O vacancy with added 2 H near the interface of SiO2 on 4H-SiC(11-20), 0.6 angstroms inside the SiO2 (amorphous) from interface 1
functional: DFT (r2SCAN)
remark: one site in one model; the passivant doesn't stay bonded at the defect; this method missed its lab check
r(O-H) at charge 0: 0.965 angstrom
ν̃_harm(O-H), charge state 0: 3731 cm⁻¹
anharmonic O–H stretch-mode frequency at charge state 0: 3536 cm⁻¹
harmonic O–D stretching frequency, charge state 0: 2716 cm⁻¹
anharmonic O–D stretching-mode wavenumber (q = 0): 2612 cm⁻¹

C on O's site with added H near the interface of amorphous Al2O3 on bixbyite In2O3(001), 2.5 Å into the bixbyite In2O3 from interface 1
functional: DFT (r2SCAN)
remark: one site in one model; the passivant doesn't stay bonded at the defect; its depth differs with its charge; this method missed its lab check
r(O-H) at charge +7: 0.980 angstrom
ν̃_harm(O-H), charge state +7: 3410 cm⁻¹
anharmonic O–H stretch-mode frequency at charge state +7: 3135 cm⁻¹
harmonic O–D stretching frequency, charge state +7: 2482 cm⁻¹
anharmonic O–D stretching-mode wavenumber (q = +7): 2337 cm⁻¹

N_O with added H near the a-Al2O3/a-InGa3Zn2O8 interface, 6.3 angstroms inside the InGa3Zn2O8 (amorphous) from interface 1
functional: DFT (r2SCAN)
remark: one site in one model; the passivant doesn't stay bonded at the defect; this method missed its lab check
r(O-H) at charge +6: 0.983 angstrom
ν̃_harm(O-H), charge state +6: 3368 cm⁻¹
anharmonic O–H stretch-mode frequency at charge state +6: 3068 cm⁻¹
harmonic O–D stretching frequency, charge state +6: 2452 cm⁻¹
anharmonic O–D stretching-mode wavenumber (q = +6): 2295 cm⁻¹

V_O + 2H defect close to the β-Ga2O3(-201)/amorphous Al2O3 interface, 0.7 angstroms inside the Al2O3 (amorphous) from interface 2
functional: DFT (r2SCAN)
remark: one site in one model; the passivant doesn't stay bonded at the defect; its depth differs with its charge; this method missed its lab check
r(O-H) at charge +4: 0.991 angstrom
ν̃_harm(O-H), charge state +4: 3197 cm⁻¹
anharmonic O–H stretch-mode frequency at charge state +4: 2851 cm⁻¹
harmonic O–D stretching frequency, charge state +4: 2327 cm⁻¹
anharmonic O–D stretching-mode wavenumber (q = +4): 2147 cm⁻¹